{"formula": "Sn2SrF11", "sg": "Cmmm", "xc": "r2SCAN meta-GGA", "average Bader volume of Sr [Å3]": 17.2, "average Bader volume of Sn [Å3]": 9.3, "average Bader volume of F [Å3]": 16.0}
{"formula": "colquiriite-type GaCaLiF6", "xc": "r²SCAN shifted to the HSE06 gap", "refractive index n (λ → ∞)": 1.42, "electronic part of the relative permittivity (ε_el)": 2.03, "n(589 nm)": 1.43, "optical anisotropy Δn in the long-wavelength limit": 0.002, "birefringence Δn at 589 nm": 0.002, "Abbe no.": 110}
{"formula": "Ag2SbS3", "sg": "Imm2", "xc": "r²SCAN+rVV10", "Re ε_r at 633 nm wavelength": 4.4, "imaginary permittivity ε″ at 633 nm": 2.3}
{"formula": "InRh4As3", "sg": "Imm2", "xc": "r2SCAN meta-GGA", "ω_p [eV]": 3.06, "v_F,rms [×10⁵ m/s]": 4.98, "λ × ρ_0 [×10⁻¹⁶ Ω m²]": 27.7, "lowest plasma frequency ω_p [eV]": 2.51, "ħω_p (max) [eV]": 3.82, "best-axis ρλ [×10⁻¹⁶ Ω m²]": 16.9}